Calculated properties

| compound | space group | case | measured | functional | remark | result |
|---|---|---|---|---|---|---|
| TiSiC2 | No. 160 | (11-20) facet, 6.3 Å slab | - | LDA | - | VBM depth below vacuum 4.23 eV |
| rutile MgF2 | No. 136 | (101) facet, 10.3 Å slab | - | PBEsol | - | CBM depth below vacuum 2.20 eV |
| MnP-type ZrTe | - | (001) facet, 10.6 Å slab | - | PBE | - | vacuum work function 3.77 eV |
| InGaSeTe | No. 156 | 2D sheet, N = 3 layers | - | r2SCAN+D3(BJ) | doubtful | VBM depth below vacuum 5.20 eV |
| Zn5Se4Te | No. 160 | - | - | PET-OMat-S (machine-learned potential) | - | bulk modulus K 52 GPa |
| α-quartz GeO2 | P3221 | (0001) surface, 7.6 Å film | - | HSE06 | - | VBM depth below vacuum 9.54 eV |
| MnCu | No. 166 | - | - | PBEsol | doubtful | density of electronic states g(E) within roughly 0.2 eV on either side of the Fermi level 1.154 states/eV per atom; mean Fermi velocity ⟨v_F⟩ 3.391 10⁵ m/s |
| columbite-type SnO2 | - | (100) facet, 4.8 Å slab | SnO2 (P42/mnm): electron affinity = 4.8 eV | PW91 | - | CBM depth below vacuum 6.49 eV |
| Sn3SiC4 | No. 215 | V_C[0] center, 32-atom simulation cell, with respect to the elemental phases | - | PET-OMAD-S (machine-learned potential) | - | E_form 0.36 eV |
| CdHgSSe | R3m | (11-20) surface, 6.5 Å film | - | HSE06 | - | computed energy gap 1.94 eV |
| SiO2 | - | (001) film, about 9 Å thick, with Se for the outermost O | - | RPBE+D3 | - | VBM depth below vacuum 6.44 eV |
| InSc2N3 | - | film with its surfaces parallel to the (10-10) planes, ~11 Å thick ({211} of the parent cubic lattice), outermost N replaced by As | - | PBE | - | vacuum work function 4.04 eV |
| Ti3MoSi4 | No. 47 | V_Ti[0] center (site 3 of 3), biaxial ε_∥ = -1.5%, (010) plane in the ordered lattice's basis, cell size 32 atoms, μ_i at pure-element values | - | optB86b-vdW | doubtful: it includes the strain energy of another functional's geometry | E_form 1.78 eV |
| CSi3 | No. 156 | C_Si[0] center (next to 1 C), periodic cell with 36 atoms | - | LDA | - | density of electronic states g(E) within roughly 0.4 eV on either side of the Fermi level 0.206 states/eV per atom |
| KHg2 | No. 74 | (110) facet, 8.6 Å slab | - | PBEsol | - | E_surf 0.31 J/m^2 |
| 3R-MoSSe | - | 2D sheet, N = 2 layers | - | PBE+D3(BJ) | doubtful | VBM depth below vacuum 5.78 eV |
| Cu2NiSn | No. 31 | (100) facet, 6.4 Å slab | - | PBE | - | vacuum work function 4.51 eV |
| Rb4Pd3Ni3S8 | No. 5 | Al_Ni center (site 3 of 3), site fraction 1/6 | - | PBE | - | ΔE_sub -0.30 eV |
| FeAl | No. 221 | (110) facet, 10.1 Å slab | - | PBE | - | total magnetic moment per atom 0.60 μB per atom |
| Ga3AlAs4 | No. 25 | - | Ga0.75Al0.25As (alloy, F-43m): band gap = 1.81 eV (film, 300 K, direct, reflectivity) | HSE06@PBE | - | computed largest energy gap near the Fermi level 1.473 eV; computed HOMO-LUMO gap 1.473 eV |
| CaMn2Ge2 | I4/mmm | (100) surface, 3.9 Å film | - | PBE | - | density of electronic states g(E) within roughly 0.2 eV on either side of the Fermi level 0.679 states/eV per atom; spin polarization near the Fermi level -14.41 %; largest atomic spin magnetic moment 3.370 μB |
| La2Si3O9 | No. 176 | O_i[0] center, 28-atom simulation cell, with respect to the elemental phases | - | LDA | - | E_form 0.88 eV |
| SnPb2S3 | No. 139 | (110) facet, 8.9 Å slab | - | HSE06@PBE | - | computed minimum vertical band gap 1.155 eV |
| SnSi2N4 | No. 11 | B_Si center (site 2 of 2), site fraction 1/8 | - | PBEsol+D3(BJ) | doubtful: the moment doesn't fit the electron count, so bands are partly filled on this k-mesh | total magnetization of the cell 0.640 μB; largest atomic spin magnetic moment 0.235 μB |